DFT results

[DFT-HSE06] MgSe (space group Cmcm): calculated least direct gap = 2.66 eV [expt.: MgSe (zinc blende, F-43m): band gap 4.05 eV (300 K)]